First-principles data

Within PBEsol, a 180° ferroelectric domain wall lying in the (314̄0) plane of wurtzite MgS (an IDB* with a kink every 3½ cells, whose step moves those kinks) (remark: not checked against measurements) is found to have a domain wall formation energy (DWE) of 90 mJ/m², a Peierls energy barrier for one-step translation of the whole domain wall of 45.4 mJ/m² and a polarization change across the domain wall of 108.2 μC/cm2.
the reaction CH3OH* → CH3O* + H* on Mo(110) precovered with 6.2 Br per nm² (1.12 nm² cell) was studied in harmonic transition-state theory on r2SCAN+rVV10//rev-vdW-DF2 (remark: the same calculation in rev-vdW-DF2 missed its lab check on clean surfaces' barriers), where its log₁₀ of the forward rate constant kf (s⁻¹) at 200 °C equals 10.2, its log₁₀ of the forward rate constant kf (s⁻¹) at 300 °C equals 10.8, its log₁₀ of the forward rate constant kf (s⁻¹) at 400 °C equals 11.2 and its log10 of the backward rate constant in site⁻¹ s⁻¹ at 300 °C and unit coverages equals -2.3.
Within RPBE on rescaled rev-vdW-DF2 geometries, substitutional Sc at a site 4.4 Å below the Ir(111) surface (remark: the same calculation in rev-vdW-DF2 missed its lab check on pure metals) is found to have a Sc_Ir defect formation energy with chemical potentials from solid Sc and solid Ir of -1.91 eV.
Within ωB97M-V//ωB97X-D3(BJ), the ionizing collision of an electron with a free SiH₂ molecule producing SiH + H⁺ + 2e (remark: not checked against measurements) is found to have an Eth (thermochemical, 0 K) of 16.73 eV.
The reaction O-H* + O-GaEt2* → (O)2GaEt* + C2H6 (later ligand exchange; following O-H* + GaEt3 → O-GaEt2* + C2H6; the grafted Ga is bonded to one O and one OH of the surface) on hydroxylated wurtzite ZnO(0001) with 5.6 bridging OH/nm² (1.08 nm² cell) was studied in RPBE//r2SCAN+rVV10 (remark: r2SCAN+rVV10 missed its lab check on barriers; may be largely strain; the polar slab has an unscreened field), where its activation energy equals 1.05 eV and its Eb,rev referenced to the adsorbed products equals 0.86 eV.
A neutral B atom on Ga's site in clean GaN(0001)-2×2 with Ga adatoms (1.05 nm² cell) was studied in ωB97M-V//r2SCAN+rVV10 (remark: r2SCAN+rVV10 missed its lab check), where its segregation energy from the fifth atomic layer to an adatom's place (negative if favourable) equals 0.95 eV and its segregation energy E_seg in the third atomic layer relative to the fifth (negative if favourable) equals -0.25 eV.
Within optB88-vdW//rev-vdW-DF2, SiH₂* on Si-terminated HfSi(210) (cell axes b < c < a) (remark: the same calculation in rev-vdW-DF2 missed its lab check) is found to have an energy of formation from SiH₄(g) and H₂(g) of -0.65 eV.
Within ωB97M-V/SMD//B3LYP-D4, the cleavage of the Ga–Sb bond by HCl in water for the Ga(OH)₂(H₂O)-SbH₂ cluster model of GaSb (3 further explicit waters, etchant at 1 mol/L, its parts already together, a path on which the metal first binds the new group) (remark: this method missed its lab check; includes the metal's uptake of water; the metal may hold too few waters) is found to have a G(reactant complex) − G(separated reactants) at 25 °C of -33.1 kJ mol⁻¹, a G_rel of the 1st TS (forming Ga–Cl bond, 25 °C, zero at separated reactants) of -14.8 kJ mol⁻¹, a ΔG of the first intermediate (bond unbroken, new non-aqua ligand on the metal) vs. separated reactants at 25 °C of -51.5 kJ mol⁻¹, a ΔG(TS2, 2 H transfers) vs. separated reactants at 25 °C of 49.6 kJ mol⁻¹, a Gibbs free energy of the second intermediate (bond intact, new non-water ligand on the metal) relative to the separated reactants at 25 °C of 9.2 kJ mol⁻¹ and a Gibbs energy of the third transition state relative to the separated reactants (Ga-O forms and Ga-Sb breaks, 25 °C) of 16.1 kJ/mol.
Within transition-state theory on r2SCAN+rVV10, the reaction [CH2O]* + HfCp(NMe2)3 → NMe2* + [CH2O]Hf(C5H5)(NMe2)2* (HfCp(NMe2)3 = (cyclopentadienyl)tris(dimethylamido)hafnium) at a full inhibitor layer of trimethoxy(propyl)silane (bound by Si(nPr)(OMe)3 → SiC5H13O2* + CH2O* + ½ H2; 2.0 per nm²) on pristine W(110) (1.48 nm² cell, gas at 10 Pa) (remark: not checked against measurements; from a constrained structure, not a true saddle; with estimated vibrations) is found to have a log10 of the prefactor of the reaction from the adsorbed state in s⁻¹ at 250 °C of 8.2 and a log10 k_fwd (k_fwd in s⁻¹, adsorbed reactant) at 250 °C of -19.5.
Within HSE06-D3(BJ)//r2SCAN+rVV10 with a CCSD(T) cluster correction, the etch step (*N)2(*NH)SiF + HF(g) + HF(g) → (*N)(*NH)SiF2 + *NH + HF(g) (HF breaking the Si-N back bond (to *N), with a second HF as the proton's relay) on β-Si₃N₄(0001) slab capped with 6.0 OH/nm² and 6.0 NH/nm² (1.50 nm² cell) (remark: not checked against measurements; the surface is metastable, as it has a lower form) is found to have a ΔE_ads of the co-adsorbed reactant pair (negative if favorable) of -0.80 eV, an overall reaction energy (isolated reactants to isolated products) of 0.06 eV and an energy of the adsorbed products relative to the separated reactants of -0.16 eV.
The reaction Al* + 3 F* + NH3(g) → Al vacancy + AlF3(NH3)(g) at a top Al atom (originally bonded to 4 F and 2 O) on amorphous AlOF (in a rebuilt form of the surface, 1.39 nm² cell) was studied in HSE06-D3(BJ)//r2SCAN+rVV10 (remark: not checked against measurements; one site of one small amorphous model), where its net reaction energy per atom removed equals 3.46 eV.
Al_Te in free-standing monolayer 2H-MoTe₂ was studied in rev-vdW-DF2 (remark: such values missed their lab check), where its (+1/0) donor level above the valence band equals -0.19 eV, its (+1/0) donor level below the conduction band equals 1.30 eV, its (+1/0) transition level referenced to vacuum equals -5.27 eV, its (0/−1) acceptor level above the valence band equals 0.50 eV, its (0/−1) acceptor level below the conduction band equals 0.61 eV and its (0/-1) transition level referenced to vacuum equals -4.58 eV.
Within LDA on r2SCAN+rVV10 geometries, a w-Al₀.₆₇Sc₀.₃₃N(0001) capacitor (Pt(111) electrodes, shorted, V = 0) (8 cation planes thick, ordered alloy with zigzag chains of the rarer cation, fcc Pt strained to fit the film, single domain, with 1 N added for each outermost cation at its top interface, polarized toward the top interface) (remark: not checked against measurements) is found to have an out-of-plane internal field E_int in the film (positive if parallel to the polarization) of -0.1 MV/cm.
Within non-spin-polarized r2SCAN+rVV10//rev-vdW-DF2, the reaction SiH2N(C(CH3)(NCH3))(CH3)* → Me-amd* + SiH2* on CoSi(100) (Me-amd: N,N'-dimethylacetamidinate) (remark: the same calculation in rev-vdW-DF2 missed its lab check; these minima needn't be the lowest) is found to have a ΔE‡_fwd relative to the local minimum adjoining the TS on the reactant side of 0.094 eV and a reverse Ea from the product-side minimum next to the TS of 0.159 eV.
Within r²SCAN, the Σ65 (740)[001] symmetric tilt grain boundary in fcc Rh is found to have a r_max of interstitial sites (site centre to nearest nucleus) of 2.23 Å.
Within rev-vdW-DF2 on r2SCAN+rVV10 geometries, single K atom on freestanding InSe monolayer with one Se vacancy in the top Se layer (remark: the same calculation in r2SCAN+rVV10 missed its lab check) is found to have a maximum binding energy over all sites, relative to the free atom (positive = bound) of 2.23 eV, an energy at the top of the pass-through barrier, relative to the atom far from the sheet of 0.87 eV, a relative energy of the deepest site (zero: adatom on pristine sheet) of -0.51 eV and a relative energy of the pass-through transition state (zero: adatom on pristine sheet) of 2.59 eV.